First-principles data

| crystal | case | functional | remark | result |
|---|---|---|---|---|
| amorphous In-Ga-Zn oxide (In:Ga:Zn = 1:4:1) | Ga atom (bonded to 5 O; 3.61 Å from the defect) at interstitial H (charge -1; as H on metal; nearest metals Ga at 1.5 Å, Ga at 2.6 Å, Ga at 2.6 Å, In at 2.9 Å and Zn at 3.2 Å) | LAK on r2SCAN geometries | such values missed their lab check; a learned potential made the glass; usually not the lowest form at this charge; includes a lasting rearrangement of the glass | ⁷¹Ga C_Q 15.6 MHz |
| Ga-Zn-O in the amorphous phase (Ga:Zn at. ratio 2:1) | Ga atom (bonded to 4 O; 3.35 Å from the defect) at interstitial H (charge -1; as a hydroxyl; nearest metals Zn at 2.3 Å, Ga at 2.4 Å, Ga at 2.5 Å, Zn at 2.6 Å and Ga at 3.3 Å) | HSE06 on r2SCAN geometries | such values missed their lab check; a learned potential made the glass; it may ionize in a larger cell; metals trap two of the electrons | ⁷¹Ga C_Q -15.0 MHz |
| amorphous In-Ga-Zn oxide (In:Ga:Zn = 2:1:3) | Ga atom (bonded to 4 O; 3.98 Å from the defect) at interstitial H (charge +1; as a hydroxyl; nearest metals Zn at 2.5 Å, Zn at 2.5 Å, Zn at 2.6 Å, In at 2.7 Å and In at 3.2 Å) | HSE06 on r2SCAN geometries | such values missed their lab check; a learned potential made the glass; includes a lasting rearrangement of the glass | ⁷¹Ga C_Q -16.4 MHz |
| amorphous In-Ga-Zn oxide (In:Ga:Zn = 2:3:1) | Ga atom (bonded to 5 O; 3.80 Å from the defect) at an O vacancy (charge +2; the missing O was bonded to 4 In; nearest metals In at 2.2 Å, In at 2.4 Å, In at 2.6 Å, Ga at 2.7 Å and In at 2.8 Å) | LAK on r2SCAN geometries | such values missed their lab check; a learned potential made the glass | ⁷¹Ga C_Q 11.0 MHz |
| In-Ga-O in the amorphous phase (In:Ga at. ratio 1:5) | Ga atom (bonded to 4 O at 1.79 to 1.88 Å), pristine, quenched model 6 | r2SCAN with semicore states | such values missed their lab check; a learned potential made the glass | ⁷¹Ga C_Q -16.5 MHz |
| In-Ga-O in the amorphous phase (In:Ga at. ratio 1:1) | Ga atom (bonded to 4 O at 1.85 to 1.89 Å), pristine, quenched model 7 | LAK on r2SCAN geometries | such values missed their lab check; a learned potential made the glass | ⁷¹Ga C_Q -10.5 MHz |
| amorphous Ga-Zn oxide (Ga:Zn = 5:1) | Ga atom (bonded to 5 O; to 4 O without the defect; 3.79 Å from the defect) at interstitial H (charge -1; as H on metal; nearest metals Ga at 1.6 Å, Ga at 2.6 Å, Ga at 2.7 Å, Ga at 2.8 Å and Zn at 2.9 Å) | r²SCAN | such values missed their lab check; a learned potential made the glass; usually not the lowest form at this charge; the sign means little, as η is near 1 | ⁷¹Ga C_Q -9.3 MHz; quadrupolar asymmetry 0.92 |
| amorphous Ga2O3 | Ga atom (bonded to 4 O; to 5 O without the defect; 2.33 Å from the defect) at interstitial H (charge +1; as a hydroxyl; nearest metals Ga at 2.3 Å, Ga at 2.3 Å, Ga at 2.5 Å, Ga at 2.5 Å and Ga at 3.1 Å) | HSE06 on r2SCAN geometries | such values missed their lab check; a learned potential made the glass; the sign means little, as η is near 1 | ⁷¹Ga C_Q -16.2 MHz |
| Ga-Zn-O in the amorphous phase (Ga:Zn at. ratio 1:1) | Ga atom (bonded to 5 O; 2.96 Å from the defect) at interstitial H (charge -1; as a hydroxyl; nearest metals Zn at 2.2 Å, Zn at 2.5 Å, Ga at 2.7 Å, Ga at 2.8 Å and Ga at 3.0 Å) | r²SCAN | such values missed their lab check; a learned potential made the glass; metals trap two of the electrons | ⁷¹Ga C_Q -19.6 MHz; quadrupolar asymmetry 0.68 |
| In-Ga-O in the amorphous phase (In:Ga at. ratio 1:2) | Ga atom (with a share of the trapped electrons; neighbours O at 1.82, 1.96 and 2.01 Å; nearest metal In at 2.64 Å; 1.63 Å from the defect) at an O vacancy (charge 0; the missing O was bonded to 2 In and 1 Ga; nearest metals Ga at 1.6 Å, In at 1.7 Å, In at 2.7 Å, In at 2.9 Å and Ga at 3.4 Å) | r²SCAN | such values missed their lab check; a learned potential made the glass | ⁷¹Ga C_Q -28.9 MHz; quadrupolar asymmetry 0.65 |
| amorphous In-Ga-Zn oxide (In:Ga:Zn = 3:2:1) | Ga atom (bonded to 4 O; 3.31 Å from the defect) at an O vacancy holding one H (charge -1; as H on metal; the missing O was bonded to 3 In; nearest metals In at 1.9 Å, In at 2.0 Å, In at 2.4 Å, In at 3.0 Å and Ga at 3.5 Å) | HSE06 on r2SCAN geometries | such values missed their lab check; a learned potential made the glass; metals trap two of the electrons, and in HSE06 such forms are almost never as stable as charge +1 | ⁷¹Ga C_Q 18.6 MHz |
| In-Ga-O in the amorphous phase (In:Ga at. ratio 3:1) | Ga atom (bonded to 4 O; 3.20 Å from the defect) at two interstitial H from a split H2 (charge 0; as one H on metal and a hydroxyl; the metals nearest to either H are In at 1.9 Å, In at 2.4 Å, Ga at 2.4 Å, In at 2.5 Å and In at 2.9 Å) | LAK on r2SCAN geometries | such values missed their lab check; a learned potential made the glass | ⁷¹Ga C_Q 11.9 MHz |
| InGaZnO4 in the amorphous phase | Ga atom (bonded to 4 O; 2.84 Å from the defect) at interstitial H (charge +1; as a hydroxyl; nearest metals In at 2.5 Å, Zn at 2.5 Å, Zn at 2.5 Å, Ga at 2.8 Å and Zn at 3.1 Å) | HSE06 on r2SCAN geometries | such values missed their lab check; a learned potential made the glass | ⁷¹Ga C_Q 15.6 MHz |